InAs (F-43m) with Te on 1.56% of the As sites (2.8×10²⁰ cm⁻³), periodic array of neutral dopants, at the undoped r2SCAN+rVV10 lattice, no spin-orbit coupling; LAK on r2SCAN geometries (remark: the same calculation in HSE06 missed its lab check; the sampled k-points may miss some valleys); ε_F − ε_v 1.661 eV; optical band gap widening 1.153 eV; electron effective mass from the plasma frequency 0.243 m0; unscreened plasma energy ħω_p 1.26 eV
gallium(III) phosphide, P on the Ga site, most favourable atomic arrangement for each defect charge; DFT-HSE06 (remark: not checked against measurements); ΔE^f (q = +2, E_F = E_v, hydrostatic, ΔV/V_0 = -1.5%) -18 meV; ΔE^f (q = +2, E_F = E_v, hydrostatic, ΔV/V_0 = +1.5%) 16 meV; formation energy relative to the unstrained crystal at -2% biaxial strain in the (001) plane, most stable orientation, defect charge +2, Fermi energy at the valence band edge 128 meV; formation energy relative to the unstrained crystal at +2% biaxial strain in the (001) plane, most stable orientation, defect charge +2, Fermi energy at the valence band edge 292 meV; change in defect formation energy at -1% strain under uniaxial stress along [110] for charge state +2, most favorable orientation, Fermi level at the VBM 113 meV; change in defect formation energy at +1% strain under uniaxial stress along [110] for charge state +2, most favorable orientation, Fermi level at the VBM 73 meV
3C-silicon carbide, Si-site Ca, defect density 1e20 cm-3, +1 charge state, 3 unpaired spins, electron-phonon scattering not included; HSE06 (partly with r2SCAN force constants) + T-matrix and Boltzmann transport (remark: the same calculation in r2SCAN missed its lab check on dopants that give free carriers; the defect's scattering is probably a little low; leaves out scattering by the defect's spin or reorientation; may not be converged in the phonon mesh; from a small supercell, whose images affect the defect strongly); κ_lat at 300 K with boundary scattering (L = 20 nm) 29.4 W/m·K; κ_lat at 300 K with boundary scattering (L = 100 nm) 62.6 W/m·K; κ_lat at 300 K with boundary scattering (L = 1000 nm) 97.3 W/m·K
cubic nickel monoaluminide (space group #221), jump of one matrix nickel atom into an adjacent vacant nickel site, migration path of 2.86 Å, initial-to-final site vector (1, 0, 0) in crystal coordinates; DFT-PBEsol (remark: not checked against measurements); migration barrier 2.67 eV
gas-phase dissociative ionization e⁻ + Mo(CO)4(PMe3) → Mo(CO)3(PMe3)⁺ + CO + 2 e⁻; PBE0-D3(BJ)//ωB97X-D3(BJ) (remark: not checked against measurements); E_th (thermochemical, 0 K) 8.79 eV
baddeleyite-type hafnium dioxide, Hf-site Ru, charge -3, spin 1/2, about C1 symmetry, nucleus: O with 2 Hf at 1.93 to 1.94 Å, 3.13 Å from the atom with the most spin; PBEsol on HSE06 geometries (remark: this charge is never the stable one); isotropic hyperfine interaction with the oxygen-17 nucleus -2.66 MHz; ¹⁷O dipolar hyperfine coupling T (A∥ = a_iso + 2T) -1.10 MHz; C_Q(¹⁷O) 1.11 MHz; site spin magnetisation (Voronoi-cell integration) 0.008 electrons
amorphous phase of InGaZnO4 (3 K/ps quench), O atom (bonded to 2 Ga and 1 Zn; 3.18 Å from the defect) at an O vacancy holding one H (charge +1; as H on metal; the missing O was bonded to 2 Ga and 1 Zn; nearest metals Ga at 1.8 Å, Ga at 2.0 Å, Zn at 2.7 Å, Zn at 2.9 Å and Zn at 3.2 Å); HSE06 on r2SCAN geometries (remark: such values missed their lab check; a learned potential made the glass); ¹⁷O quadrupolar coupling constant C_Q 4.75 MHz
gaseous CdH, name: cadmium monohydride; ωB97X-D3(BJ); Cd-H internuclear distance 1.761 Å
rs-AlN with 4.17 cation% Mg and 4.17 cation% Zr, zero stress, one Al44Mg2Zr2N48 special quasirandom structure (SQS); DFT (LDA) (remark: not checked against measurements); cell parameter a 4.056 Å
amorphous WO3 with 4.1 OH per nm² (a model of tungsten's native oxide), reaction [C2H3O2]* + Ru(tmm)(CO)3 → [C2H3O2]Ru(tmm)(CO)2* + CO (Ru(tmm)(CO)3 = tricarbonyl(trimethylenemethane)ruthenium) at a full inhibitor layer of acetic acid (bound by AcOH + OH* → C2H3O2* + H2O; 3.4 per nm²), less one molecule per cell,, 1.46 nm² cell; HSE06-D3(BJ)//r2SCAN+rVV10 (remark: not checked against measurements; an unconfirmed saddle; one patch of a glass that a learned potential made); TS energy relative to separated reactants 1.29 eV; ΔE‡ (from the adsorbed state) 2.19 eV
isolated neutral Tc–Sb atom pair, lowest state found, referenced to the free atoms; scalar-relativistic r2SCAN (remark: not checked against measurements; r2SCAN's free Tc atom has a configuration that isn't the lowest in CCSD(T)); pair potential V(r) at r = 1.1 Å 164.9 eV; pair potential V(r) at r = 1.2 Å 109.2 eV; pair potential V(r) at r = 1.3 Å 71.98 eV; pair potential V(r) at r = 1.4 Å 47.52 eV; pair potential V(r) at r = 1.5 Å 30.89 eV; pair potential V(r) at r = 1.6 Å 19.41 eV
gallium zinc oxide (amorphous, 1 Ga per 5 Zn), O atom (bonded to 1 Ga and 2 Zn; 2.94 Å from the defect) at an O vacancy holding one H (charge -1; as H on metal; the missing O was bonded to 4 Zn; nearest metals Zn at 1.8 Å, Zn at 1.8 Å, Zn at 2.2 Å, Zn at 2.7 Å and Zn at 3.3 Å); DFT-r2SCAN (remark: not checked against measurements; a learned potential made the glass; metals trap two of the electrons, and in HSE06 such forms are almost never as stable as charge +1; without the cell's charged background, about 0.2 eV higher per unit of positive charge; with the core hole its sign may differ); initial-state O 1s core-level shift (CLS) from the mean O binding energy in the defect-free film -0.13 eV; initial-state O 1s core-level binding energy shift relative to the same atom in the defect-free structure -0.03 eV